First-principles data

With vdW-DF-cx, we obtain for 1T-TiTe2 in P-3m1 a density of states within about 0.4 eV of the Fermi energy of 0.531 states/eV per atom.
With GGA-PBEsol, we obtain for a neutral vacant germanium site in cubic MgPtPdGe in F-43m (32 atoms/cell) a density of states within about 0.4 eV of the Fermi energy of 0.465 states/eV per atom.
With HSE12s, we obtain for neutral antisite indium on the silver sublattice (11-fold site) in trigonal Ni4Ag3In3 in P-3m1 (30 atoms/cell) a density of states within about 0.4 eV of the Fermi energy of 0.370 states/eV per atom.
With r²SCAN, we obtain for a tin dopant on an aluminum site (site 3 of 4) in rhombohedral Al4Hf2ZrC6 in R3m (site fraction 1/16) a density of states within about 0.4 eV of the Fermi energy of 0.113 states/eV per atom.
With vdW-DF-C09, we obtain for orthorhombic LaPd2GeSb in Cmme a density of states within about 0.4 eV of the Fermi energy of 0.442 states/eV per atom.
Calculations on a neutral Ag vacancy in AuAg in P-3m1 (36-atom cell) with vdW-DF-C09 (remark: doubtful) yield a density of states within about 0.4 eV of the Fermi energy of 0.328 states/eV per atom.
Calculations on hexagonal LaAuSi in P63/mmc with DFT-LDA yield a density of states within about 0.4 eV of the Fermi energy of 0.600 states/eV per atom.
With MS-B86bl, we obtain for an indium dopant on an aluminum site (next to 6 Al, 3 Co, 2 Ni and 3 Rh) in trigonal RhCoNiAl3 in P3m1 (with 11.1% indium) a density of states within about 0.4 eV of the Fermi energy of 0.330 states/eV per atom, a near-EF spin polarization of 26.43 %, a cell spin magnetic moment of 4.301 μB and a largest atomic spin magnetic moment of 1.089 μB.
With r²SCAN, we obtain for Ga substituting for Al (site 1 of 3) in CuAl5 in P4/mmm (1 in 20) a density of states within about 0.4 eV of the Fermi energy of 0.323 states/eV per atom.
With HISS, we obtain for P substituting for Ge in GeSi12C in R3m (1 in 4) a density of states within about 0.4 eV of the Fermi energy of 0.096 states/eV per atom.
Calculations on a calcium dopant on a molybdenum site in monoclinic MoAs2 in C2/m (site fraction 1/12) with HSE yield a density of states within about 0.4 eV of the Fermi energy of 0.221 states/eV per atom.
With GGA-PBEsol, we obtain for a neutral vacant nitrogen site (site 2 of 7) in monoclinic In8N7As in Pm (32 atoms/cell) a density of states within about 0.4 eV of the Fermi energy of 0.134 states/eV per atom.
Calculations on a neutral vacant aluminum site (3-fold site) in orthorhombic PtAl3 in Cmcm (32 atoms/cell) with GGA-PBEsol yield a density of states within about 0.4 eV of the Fermi energy of 0.325 states/eV per atom.
With rev-vdW-DF2, we obtain for rhombohedral WSi4C5 in R3m a density of states within about 0.4 eV of the Fermi energy of 0.209 states/eV per atom.
With HSE, we obtain for a neutral vacant aluminum site (site 3 of 3) in monoclinic Ti7CuAl6 in P2/m (28 atoms/cell) a density of states within about 0.4 eV of the Fermi energy of 0.661 states/eV per atom.
With DFT-LDA, we obtain for an indium dopant on a rhodium site in tetragonal Ti2Rh in I4/mmm (with 20% indium) a density of states within about 0.4 eV of the Fermi energy of 0.743 states/eV per atom.
Calculations on a neutral Ta vacancy (next to 2 Pd and 12 Ta) in Ta3Pd2 in I4/mmm (25-atom cell) with DFT-LDA yield a density of states within about 0.4 eV of the Fermi energy of 0.751 states/eV per atom.
Calculations on trigonal Ba3Sc2NbO9 in P-3m1 with AM05 yield a density of states within about 0.4 eV of the Fermi energy of 0.554 states/eV per atom.
With r²SCAN, we obtain for a neutral vacant tantalum site (site 2 of 3) in monoclinic Ta6Nb2CN3 in P2/m (24 atoms/cell) a density of states within about 0.4 eV of the Fermi energy of 0.398 states/eV per atom.
With HISS, we obtain for an iridium dopant on a nickel site in cubic Ni3Si in Pm-3m (site fraction 1/24) a density of states within about 0.4 eV of the Fermi energy of 0.401 states/eV per atom.
With GGA-PBEsol, we obtain for a chromium dopant on an iron site in cubic ZrFeZn4 in F-43m (site fraction 1/4) a density of states within about 0.4 eV of the Fermi energy of 0.364 states/eV per atom, a near-EF spin polarization of -46.34 %, a cell spin magnetic moment of 2 μB and a largest atomic spin magnetic moment of 1.297 μB.
With SCAN, we obtain for hexagonal Ba2SrAg6 in P6/mmm a density of states within about 0.4 eV of the Fermi energy of 0.386 states/eV per atom.
With GGA-PBEsol, we obtain for a gallium dopant on a boron site in orthorhombic RuB2 (site fraction 1/16) a density of states within about 0.4 eV of the Fermi energy of 0.270 states/eV per atom.
Calculations on a zinc dopant on a platinum site in tetragonal RuPt in P4/nmm (site fraction 1/16) with GGA-PBEsol yield a density of states within about 0.4 eV of the Fermi energy of 0.901 states/eV per atom.